Calculations on O6PtSrW in No. 149 with PBEsol yield an elastic Debye temperature θD of 316.5 K. Calculations on Cl2CsK4O2Rb in No. 83 with PBEsol yield an elastic Debye temperature θD of 220.9 K. Calculations on La2PdRh in No. 6 with MACE-MPA-0 (machine-learned potential) yield an elastic Debye temperature θD of 169.6 K. Calculations on Ti2MoAl3 in Cmmm with PBEsol yield an elastic Debye temperature θD of 515.2 K. Calculations on Mo8Ta2W in No. 12 with PBEsol yield an elastic Debye temperature θD of 413.8 K. With PBEsol, we obtain for FePZr in No. 62 an elastic Debye temperature θD of 589.1 K. Calculations on Mg4Zr3TiO12 in P-1 with rigid-ion Morse (force field) yield an elastic Debye temperature θD of 688.0 K. Calculations on Ir5Rh4 in Immm with PBEsol yield an elastic Debye temperature θD of 468.0 K. Calculations on Ge5Sb3 in Pm-3m with PET-OMat-S (machine-learned potential) yield an elastic Debye temperature θD of 190.7 K. Calculations on C6Hf2Ta3V in No. 12 with PBEsol yield an elastic Debye temperature θD of 605.4 K. Calculations on Cd2Pb2P3Sb in C2 with PET-MAD-S 1.6 (machine-learned potential) yield an elastic Debye temperature θD of 191.9 K. Calculations on barium chromate in No. 63 with PBEsol yield an elastic Debye temperature θD of 252.4 K.